Computed values

r2SCAN meta-GGA predicts that HgSr2F6 (Immm) has an enthalpy of formation of -3.36 eV atom⁻¹.